Simulation summary

compound & symmetry & case & theory & remark & result & observed \\
\hline
decomposition of chemisorbed or physisorbed CH$_{3}$NC(CH$_{3}$)NCH to surface-bound CH$_{2}$NC(CH$_{3}$)NCH and H on Al/Co-terminated CoAl(110) & - & - & RPBE//rev-vdW-DF2 & not checked against measurements & reaction energy (each species adsorbed separately) 0.22 eV & - \\
Ta-decorated (11$\bar{2}$1)[1$\bar{1}$00] symmetric tilt grain boundary in hcp Ru & - & on Ru sites, solute coverage 1.19 atoms/nm² & r2SCAN & - & shortest Ta-Ru distance 2.57 Å; Bader charge of the Ta solute 1.40 e; expansion normal to the boundary, relative to the clean one 0.02 Å & - \\
SnO2 (P42/mnm) with Zr on 6.25% of the Sn sites (1.7×10²¹ cm⁻³) & - & periodic array of neutral dopants, at the undoped r2SCAN lattice, no spin-orbit coupling & LAK on r2SCAN geometries & not checked against measurements & shift of the valence band edge on doping (aligned at the host's cores) -0.004 eV; spectral weight kept by the valence band edge 100 %; share of the valence band edge on Zr 0.0 %; shift of the conduction band edge on doping (aligned at the host's cores) 0.268 eV; spectral weight kept by the conduction band edge 91 %; share of the conduction band edge on Zr 0.8 % & - \\
β-Si3N4 & P63/m & B on Si's site next to O on N's site, charge -1, spin 1/2, on the N site with 3 Si at a mean 1.74 Å, about C1 symmetry, nucleus: N with 1 B at 1.54 Å and 2 Si at 1.70 to 1.71 Å, 1.54 Å from the atom with the most spin & HSE06 & this charge is never the stable one & principal ¹⁴N hyperfine value (smallest in size) 13.3 MHz; principal ¹⁴N hyperfine value (middle in size) 13.5 MHz; principal ¹⁴N hyperfine value (largest in size) 18.9 MHz; core-polarization part of the isotropic ¹⁴N hyperfine coupling -0.32 MHz & - \\
the gas-phase dissociation GeH3 → GeH2 + H & - & - & ωB97M-V//ωB97X-D3(BJ) & not checked against measurements & bond dissociation energy at 0 K 2.36 eV & - \\
amorphous In-Ga-Zn-O (In:Ga:Zn = 2:1:2) & - & Zn atom (bonded to 4 O; 3.23 Å from the defect) at an O vacancy holding one H (charge +1; as H on metal; the missing O was bonded to 1 In and 2 Ga; nearest metals Ga at 2.1 Å, Ga at 2.4 Å, In at 2.7 Å, Zn at 3.2 Å and Zn at 3.2 Å) & HSE06 on r2SCAN geometries & such values missed their lab check; a learned potential made the glass & quadrupole coupling C_Q of ⁶⁷Zn -22.1 MHz & - \\
amorphous Al$_{2}$O$_{3}$ surface with an OH density of 7.2 nm⁻² & - & reaction C3H9OSi* + H2 → C3H10OSi + H* at a full inhibitor layer of chlorotrimethylsilane (bound by SiMe3Cl + H* → SiC3H9* + HCl; 2.7 per nm²), 1.11 nm² surface unit cell, gas-phase pressure of 10 Pa & transition-state theory on ωB97M-V//r2SCAN+rVV10 & r2SCAN+rVV10 missed its lab check on layers' densities and losses; one patch of a glass that a learned potential made; other bonds change too; the slab has a lower form & log10 of the net rate per site in s⁻¹, ignoring competing reactions (150 °C) -20.3; log10 of the net rate per site in s⁻¹, ignoring competing reactions (250 °C) -15.1; log10 of the net rate per site in s⁻¹, ignoring competing reactions (350 °C) -12.1; log10 of the net rate per site in s⁻¹, ignoring competing reactions (450 °C) -10.1 & - \\
Nb$_{2}$AlC MAX phase & P6$_{3}$/mmc & - & RPBE & - & lattice constant a 3.1332 Å; lattice constant c 14.0177 Å & a = 3.107, c = 13.888 Å (polycrystal, aluminium-poor samples) \\
initially bare cubic TaN(100) after substitution of 7.8 N per nm², each by 3 F & - & A = 0.77 nm² per surface cell & r2SCAN+rVV10 & a rebuilt layer, which a real surface needn't reach; from a provisional projection; r2SCAN+rVV10's magnetism here may be an artefact; the slab may be too thin; the starting surface has a lower form & mean ICOHP of the intact back bonds to N before the modification (surface Ta bonded to 1 F of the added atoms) -3.85 eV; mean ICOHP of the intact back bonds to N after the modification (surface Ta bonded to 1 F of the added atoms) -4.02 eV & - \\
reaction C2* → 2 C* on Mo(110) precovered with 10.7 O per nm² & - & lateral cell area: 1.12 nm² & rev-vdW-DF2 & this method missed its lab check on clean surfaces' barriers; the layer rearranges into a higher form than its reference, and a lower one may exist; the layer has a lower arrangement that the search missed & activation barrier from the adsorbed reactant 0.69 eV & - \\
SiHBr$_{3}$ on Si-terminated tetragonal MoSi$_{2}$(112) & - & - & rev-vdW-DF2 & - & zero-point energy change on adsorption 0.02 eV; net Bader charge on the adsorbate -0.02 e; work function change on adsorption (one adsorbate per 1.24 nm²) -0.34 eV; highest harmonic wavenumber of the adsorbate 2209 cm-1 & - \\
decomposition of chemisorbed or physisorbed SiHF$_{3}$ to surface-bound SiF$_{3}$ and H on Co/Si-terminated CoSi(100) & - & - & optB88-vdW//rev-vdW-DF2 & the same calculation in rev-vdW-DF2 missed its lab check & activation barrier from the adsorbed reactant 0.21 eV; energy of the transition state relative to the gas-phase reactant -0.94 eV & - \\
product-side complex on the gas-phase ligand-exchange pathway from InF$_{3}$ + BH$_{3}$ to InHF$_{2}$ + BH$_{2}$F & - & spin singlet & ωB97X-D3(BJ) & - & In-F distance (bond that the reaction breaks) 2.14 Å; In-F Mayer bond order (bond that the reaction breaks) 0.35; B-H distance (bond that the reaction breaks) 3.92 Å; B-H Mayer bond order (bond that the reaction breaks) 0.00; In-H distance (bond that the reaction forms) 1.67 Å; In-H Mayer bond order (bond that the reaction forms) 0.97 & - \\
cubic Si & Fd$\bar{3}$m & under equibiaxial tensile strain in the (100) plane, relaxed along the normal & r2SCAN & - & distance between the Si-Si neighbours that the load stretches most (at 19% biaxial strain) 2.522 Å; distance between the Si-Si neighbours that the load stretches most (at 19.5% biaxial strain) 2.522 Å; distance between the Si-Si neighbours that the load stretches most (at 20% biaxial strain) 2.507 Å & - \\
(110)-oriented cubic TiC surface & Fm$\bar{3}$m & 15.3 Å thick slab, stepped cleavage, 4.33 × 6.12 Å surface cell, Ti atom 1.46 Å below the topmost atom & r2SCAN & - & Bader charge 1.73 e; shortest Ti-C distance 2.048 Å & - \\
intermediate species formed as TaI$_{5}$ and N$_{2}$H$_{4}$ undergo gas-phase protonolysis to Ta(NH$_{2}$NH)I$_{4}$ and HI & - & total spin 0, its only reacting bonds being the reactant-side H-N and the product-side Ta-N & PW6B95-D3(BJ)//ωB97X-D3(BJ) & not checked against measurements & enthalpy at 298 K relative to the separated reactants -65.6 kJ/mol & - \\
CH$_{3}$O/NbSi$_{2}$(10$\bar{1}$2) adlayer system with Si termination & - & lateral cell area: 1.53 nm² & rev-vdW-DF2 & not checked against measurements; the surface itself rearranges; may be far too high, as forms that rebuild the surface were set aside & mean formation energy per adsorbate (12.4 per nm², against CH4(g), H2O(g) and H2(g)) 0.58 eV; mean formation energy per adsorbate (13.0 per nm², against CH4(g), H2O(g) and H2(g)) 0.68 eV & - \\
single gas-phase pair of neutral Si and W atoms & - & lowest-lying state found, unrestricted orbitals & scalar-relativistic r2SCAN & - & net number of unpaired spins (2.2 Å apart) 4 & - \\
the gas-phase reaction Co(iPr-amd)2 → Co(iPr-amd) + iPr-amd & - & iPr-amd: N,N'-diisopropylacetamidinato & a collision-limit estimate on ωB97M(2)//PBE0-D3(BJ) & not checked against measurements & log10 of an upper bound on the high-pressure rate constant in s⁻¹ (200 °C) -24.0; log10 of an upper bound on the high-pressure rate constant in s⁻¹ (300 °C) -16.2; log10 of an upper bound on the high-pressure rate constant in s⁻¹ (400 °C) -10.6 & - \\
hydrogenated amorphous silicon carbonitride (SiCN:H) with 21% H (modelled as Si46N32C26H28) & - & one CH4 molecule, at one cell's lowest site, centred 2.3 Å from the nearest atom of the undisturbed glass, closest contact H to H 1.98 Å & r2SCAN+rVV10 & not checked against measurements; the glass is a bond-switching model; for the intact gas, which may also react with the glass & solution energy (from the free gas, negative if bound) -0.12 eV; zero-point correction to the solution energy 0.07 eV & - \\
alpha-quartz SiO2 & P3221 & Sc on Si's site, net spin 2 μB at charge +1 and 1 μB at charge 0, in a metastable form at charge +1 & r2SCAN & the same atoms are lower as another defect; one charge would lose its carrier to a band & mass-weighted displacement ΔQ between the charge states (+1/0) 1.06 amu^½ Å; largest displacement of an atom between the charge states (+1/0) 0.06 Å & - \\
N on O's site in amorphous In-Ga-Zn oxide (In:Ga:Zn = 10:1:1) & - & mean over sites & r2SCAN & a learned potential made the glass; not checked against measurements, and a related check on crystals missed; a single hole may be bound too weakly & transition level below conduction band (+1/0) 0.42 eV; transition level below conduction band (0/-1) 0.12 eV; transition level above valence band (+1/0) 0.62 eV; transition level above valence band (0/-1) 0.91 eV & - \\
surface step cyclo[C(CH$_{2}$CH$_{3}$)(SiH$_{3}$)CHCHCHCH]* → cyclo[C(CH$_{2}$CH$_{3}$)(SiH$_{2}$)CHCHCHCH]* + H* on the Ru/Si-terminated CsCl-type RuSi(110) surface & - & - & rev-vdW-DF2 & it probably has a faster way to split & Si-H distance in the transition state (breaking bond) 3.17 Å; magnitude of the transition state's imaginary frequency (rigid slab) 393 cm-1; net Bader charge on the adsorbate in the transition state -0.29 e; zero-point correction to the forward barrier -0.07 eV & - \\
Al at the coherent Cu(111)–2 ML h-BN interface & - & areal solute density 1/0.66 nm⁻², commensurate 1:1 surface cells, θ = 0°, ε(BN) = 0.7%, 0.7% & rev-vdW-DF2 & the same calculation in r2SCAN missed its lab check; an idealized interface, with no sites tried inside the BN; includes a transfer of charge that parted faces wouldn't have & Rice-Wang change in the work of separation per solute atom (negative if embrittling) (solute on the BN fracture surface) 3.71 eV & - \\
Al4Ca & I4/mmm & Al on Ca's site & RPBE + dilute-defect thermodynamics & not checked against measurements & effective formation energy at low temperature (stoichiometric crystal) 0.80 eV & - \\
one Mn atom on free-standing monolayer 1T-PtSe2 with two Se vacancies, one in each face and as close as they can be & - & - & rev-vdW-DF2 on r2SCAN+rVV10 geometries & the same calculation in r2SCAN+rVV10 missed its lab check & energy relative to the free atom (at the transition state for passing through) -3.39 eV; energy relative to an adatom on the pristine sheet (at the transition state for passing through) -1.47 eV & - \\
NF$_{3}$ adsorbate on 4H-SiC(0001) with a complete Si–OH termination layer & - & not dissociated, surface concentration 1.02E14 cm-2 & r2SCAN+rVV10 & an idealized termination & net Bader charge on the adsorbate 0.00 e; vacuum level shift on adsorption 0.04 eV & - \\
reaction C6H6* → CHCHCHCHCHCH* on Ni(111) & - & - & RPBE//rev-vdW-DF2 & - & activation barrier from the adsorbed reactant 1.22 eV; energy of the transition state relative to the gas-phase reactant 1.22 eV & - \\
bixbyite In2O3 & Ia-3 & interstitial Al, in the lowest form on its migration path & PBEsol & not checked against measurements & relaxation volume (charge +3, Fermi level at the valence band top) 21.5 Å³; relaxation volume (charge +3, Fermi level at the conduction band bottom) 37.4 Å³ & - \\
one added water molecule (whole or as two hydroxyls) in amorphous In-Zn oxide (In:Zn = 5:1) & - & at a site beside a void where it rests at charge 0 as two hydroxyls, with O bonded to In at 2.17 Å, In at 2.30 Å, In at 2.34 Å, and O bonded to In at 2.17 Å, In at 2.32 Å, In at 2.58 Å, Fermi level at the conduction band minimum, against water vapour & r2SCAN & a learned potential made the glass; not checked against measurements, and a related check on crystals missed; without dispersion; one site in one model & formation energy (charge 0) -1.12 eV & - \\
amorphous In-Ga-Zn oxide (In:Ga:Zn = 3:1:1) & - & In atom (bonded to 6 O; 3.68 Å from the defect) at interstitial H (charge -1; as a hydroxyl; nearest metals In at 2.4 Å, In at 2.5 Å, In at 2.9 Å, Ga at 2.9 Å and Ga at 3.3 Å) & r2SCAN & such values missed their lab check, which had only other elements; a learned potential made the glass; metals trap two of the electrons, and in HSE06 such forms are almost never as stable as charge +1 & quadrupole coupling C_Q of ¹¹⁵In -382 MHz; field-gradient asymmetry η 0.81 & - \\
the gas-phase dissociation SeH(NMe2)⁻ (in loosely held pieces) → SeH⁻ + NMe2 & - & - & ωB97M-V//ωB97X-D3(BJ) & not checked against measurements & dissociation energy at 0 K 0.36 eV & - \\